{"compound": "hcp cobalt", "method": "DFT (PBEsol)", "near-Fermi-level density of states (DOS, window half-width ≈ 0.2 eV) [states/eV per atom]": 0.845, "DOS spin polarization near EF [%]": -61.28, "largest local magnetic moment (spin contribution) [μ_B]": 1.645, "experimental value": "ordered moment = 1.72 μB (for Co, 0 K, neutron diffraction)"}
{"compound": "tetragonal yttrium oxychloride", "system": "under +1.12% shear between [001] and [100]", "method": "DFT (PBE)", "ε(0)": 20}
{"compound": "tantalum(IV) sulfide", "space_group": "C2/m, #12", "method": "optB88-vdW", "formation energy per atom [eV atom⁻¹]": -1.3, "experimental value": "TaS2 (hexagonal): formation enthalpy = -354 kJ/mol, or -1.223 eV/atom (298 K)"}
{"compound": "MnAs₂FeO₆", "space_group": "R3m, #160", "method": "PW91", "calculated electronic band gap [eV]": 0.0}